Crystal & Space group & Method & Remark & net spin moment [μ_B/atom] \\
\hline
BaBiSe3 & P212121 & r2SCAN+rVV10 & - & 0.0 \\
KY$_{2}$CuS$_{4}$ & #63 & r2SCAN+rVV10 & - & 0.0 \\
La$_{7}$YAg$_{8}$O$_{16}$ & #2 & r2SCANh & - & 0.0 \\
Fe8PtGa7Te8O48 & P312 & HSE06 & the magnetic order is undecided & 0.0 \\
Gd$_{3}$CdO & #221 & r²SCAN & - & 0.0 \\
Li$_{2}$NiSi & #194 & r²SCAN & - & 0.0 \\
Co$_{2}$BeSi & #225 & r²SCAN & - & 0.0 \\
Ga$_{2}$Se$_{3}$ & #169 & r²SCAN & - & 0.0 \\
Cu$_{23}$Ag$_{17}$ & #1 & revTPSS & - & 0.0 \\
AgScS$_{2}$ & #160 & HSE06+D3 & - & 0.0 \\
Y2Cu3 & Cmce & r²SCAN & - & 0.0 \\
Pd5SnSe2 & I4/mmm & r²SCAN & - & 0.0 \\
PbSi$_{3}$ & #115 & r2SCAN+rVV10 & - & 0.0 \\
Nb$_{2}$AlB$_{6}$ & #191 & r²SCAN & - & 0.0 \\
Zr$_{3}$AsTe$_{3}$ & #176 & r2SCAN+rVV10 & - & 0.0 \\
chalcopyrite LiInS$_{2}$ & - & r²SCAN & - & 0.0 \\